DFT results

Formula; Case; Method; Remark; Result
SiO₂(101) surface (α-cristobalite) bearing 4.9 OH/nm² as single silanols; "reaction O-Hf(C5H5)(OH)2* + H2O → O-Hf(OH)3* + CpH (co-reactant's ligand exchange; following O-H* + HfCp(NMe2)3 → O-Hf(C5H5)(NMe2)2* + HNMe2 and then O-Hf(C5H5)(NMe2)2* + H2O → O-Hf(C5H5)(NMe2)(OH)* + HNMe2 and then O-Hf(C5H5)(NMe2)(OH)* + H2O → O-Hf(C5H5)(OH)2* + HNMe2; the grafted Hf is bonded to one O of the surface), 1.63 nm² cell"; transition-state theory on RPBE//r²SCAN+rVV10; "r2SCAN+rVV10 missed its lab check on barriers; a higher saddle may lie on the way"; "log10 r (r in s⁻¹ per free site), from the gas phase at 1 Torr and 100 °C -9.4; log10 r (r in s⁻¹ per free site), from the gas phase at 1 Torr and 200 °C -7.0; log10 r (r in s⁻¹ per free site), from the gas phase at 1 Torr and 300 °C -5.3; log10 r (r in s⁻¹ per free site), from the gas phase at 1 Torr and 400 °C -4.2; common logarithm of the rate constant in s⁻¹ for the adsorbed reactant to cross the barrier at 100 °C -2.8; common logarithm of the rate constant in s⁻¹ for the adsorbed reactant to cross the barrier at 200 °C 0.5"
Br-terminated Si(111) (one Br per surface Si atom); etch step (*Si)3SiBr + H2O(g) → (*Si)2SiBr(OH) + *SiH (H2O breaking the Si-Si back bond), 1.15 nm² cell; transition-state theory on r²SCAN+rVV10; "this method missed its lab check on barriers; a higher saddle may lie on the way"; "log₁₀ of the barrier-crossing rate (s⁻¹ per free site) from the gas phase at 25 °C and 1 Torr -41.1; log₁₀ of the barrier-crossing rate (s⁻¹ per free site) from the gas phase at 250 °C and 1 Torr -22.7; log₁₀ of the barrier-crossing rate (s⁻¹ per free site) from the gas phase at 600 °C and 1 Torr -12.8"
Ge(100)-(2×1), with one H on each dimer atom; reaction Ge-H* + AlMe3 → Ge-AlMe2* + CH4 (ligand exchange on a hydrogen-ended surface), 1.28 nm² cell; transition-state theory on r²SCAN+rVV10; not checked against measurements; "log10 r (r in s⁻¹ per free site), from the gas phase at 1 Torr and 100 °C -3.1; log10 r (r in s⁻¹ per free site), from the gas phase at 1 Torr and 200 °C -2.3; log10 r (r in s⁻¹ per free site), from the gas phase at 1 Torr and 300 °C -1.8; log10 r (r in s⁻¹ per free site), from the gas phase at 1 Torr and 400 °C -1.4; common logarithm of the rate constant in s⁻¹ for the adsorbed reactant to cross the barrier at 100 °C 2.5; common logarithm of the rate constant in s⁻¹ for the adsorbed reactant to cross the barrier at 200 °C 4.8"
unmodified anatase TiO₂(101); ligand transfer O* + SOCl2 → O-SOCl* + Cl*, which hands Cl to a top Ti atom (originally bonded to 5 O), 1.55 nm² cell; transition-state theory on ωB97M-V//r²SCAN+rVV10; not checked against measurements; "log10 r (r in s⁻¹ per free site) from the gas phase at 1 Torr, 150 °C 1.7; log10 r (r in s⁻¹ per free site) from the gas phase at 1 Torr, 250 °C 1.5; log10 r (r in s⁻¹ per free site) from the gas phase at 1 Torr, 350 °C 1.3; lg(k/s⁻¹) at 150 °C, reactant already adsorbed 3.8; lg(k/s⁻¹) at 250 °C, reactant already adsorbed 5.4; lg(k/s⁻¹) at 350 °C, reactant already adsorbed 6.5"